Simulation summary

When LuNi5 [P6/mmm] (+3% uniaxial strain along [0001]) is calculated with r2SCAN, the calculated band gap is 0.00 eV. We ran PBEsol on AgCuO₂ [P2₁/c, #14] (+1.8% [100]/[010] shear strain) and found that its energy relative to the unstrained cell is 0.484 meV/atom and its shear stress is 0.767 GPa. We ran HSE12 on Hf₃TiRh₄Si₄ [Cm, #8] and found that its density of states within about 0.4 eV of the Fermi level is 0.450 states/eV per atom. When C2N4O4S3 [C2/c] is calculated with SCAN+rVV10, the hole mass (harmonic mean over directions) is 5.314 m_e.